Simulation summary

r2SCAN meta-GGA gives an O atom (bonded to 2 In and 2 Zn at 1.94 to 2.32 Å) in low-density non-crystalline InGaZnO4 (mass density 5.53 g/cm³) (defect-free, quenched sample 4) (remark: such values missed their lab check; a learned potential made the glass; the sign means little, as η is near 1) a C_Q (e²qQ/h) of ¹⁷O of 1.01 MHz and a quadrupolar asymmetry of 0.91. LAK on r2SCAN geometries gives an O atom (bonded to 1 Ga and 2 Zn; 1.89 Å from the defect) at interstitial H (charge +1; as a hydroxyl; nearest metals Zn at 2.5 Å, In at 2.7 Å, Zn at 2.8 Å, Ga at 3.0 Å and Zn at 3.0 Å) in In-Ga-Zn oxide (amorphous, 1:3:2 metal atomic ratio) (remark: such values missed their lab check; a learned potential made the glass; the sign means little, as η is near 1) a C_Q (e²qQ/h) of ¹⁷O of -3.45 MHz. r2SCAN meta-GGA gives an O atom (bonded to 3 In at 2.07 to 2.14 Å) in amorphous In2O3 (defect-free, quenched sample 2) (remark: such values missed their lab check; a learned potential made the glass) a C_Q (e²qQ/h) of ¹⁷O of 4.70 MHz and a quadrupolar asymmetry of 0.39. HSE06 on r2SCAN geometries predicts that an O atom (bonded to 1 In and 2 Ga; to 2 In and 2 Ga without the defect; 2.34 Å from the defect) at an O vacancy holding two H (charge +2; as one H on metal and a hydroxyl; the missing O was bonded to 1 In and 2 Ga; nearest metals Ga at 1.6 Å, In at 2.1 Å, Ga at 2.7 Å, Ga at 3.0 Å and In at 3.2 Å) in amorphous In-Ga oxide (In:Ga = 1:1) (remark: such values missed their lab check; a learned potential made the glass) has a C_Q (e²qQ/h) of ¹⁷O of 4.12 MHz. r2SCAN meta-GGA predicts that an O atom (bonded to 1 In and 2 Ga at 1.81 to 2.13 Å) in In-Ga-Zn oxide (amorphous, 2:2:1 metal atomic ratio) (defect-free, quenched sample 6) (remark: such values missed their lab check; a learned potential made the glass) has a C_Q (e²qQ/h) of ¹⁷O of 5.41 MHz and a quadrupolar asymmetry of 0.59. LAK on r2SCAN geometries gives an O atom (bonded to 2 In and 1 Zn; 3.91 Å from the defect) at interstitial H (charge -1; as H on metal; nearest metals Zn at 1.7 Å, In at 2.0 Å, Ga at 2.9 Å, Zn at 2.9 Å and Zn at 3.2 Å) in In-Ga-Zn oxide (amorphous, 3:1:2 metal atomic ratio) (remark: such values missed their lab check; a learned potential made the glass; usually not the lowest form at this charge) a C_Q (e²qQ/h) of ¹⁷O of -3.17 MHz. HSE06 on r2SCAN geometries predicts that an O atom (bonded to 4 In; 2.71 Å from the defect) at interstitial H (charge -1; as H on metal; nearest metals In at 1.8 Å, In at 2.0 Å, In at 2.9 Å, In at 3.0 Å and Ga at 3.0 Å) in amorphous In-Ga-Zn oxide (In:Ga:Zn = 4:1:1) (remark: such values missed their lab check; a learned potential made the glass; usually not the lowest form at this charge) has a C_Q (e²qQ/h) of ¹⁷O of -2.16 MHz.